Computed values

According to r2SCAN, Ti3W [Fm-3m] has a volumetric mass density of 8.23 g cm⁻³, an E$_{hull}$ (compound itself excluded from the hull) of 81 meV per atom, a cohesive energy of the solid of 5.45 eV per atom and a density of states at the Fermi level of 1.38 per eV per atom.
At the r2SCAN level, MoAl$_{7}$Ag$_{7}$RbF$_{32}$ [P1] shows a volumetric mass density of 4.82 g cm⁻³, an E$_{hull}$ (compound itself excluded from the hull) of 64 meV per atom and a cohesive energy of the solid of 4.60 eV per atom.
At the revTPSS level, B2 CuPd shows a volumetric mass density of 10.89 g cm⁻³ and a density of states at the Fermi level of 0.73 per eV per atom.
According to r²SCAN+rVV10, Ru$_{2}$KSb$_{2}$ [I4/mmm] has a volumetric mass density of 6.90 g cm⁻³, an E$_{hull}$ (compound itself excluded from the hull) of 132 meV per atom, a cohesive energy of the solid of 4.16 eV per atom and a density of states at the Fermi level of 0.48 per eV per atom.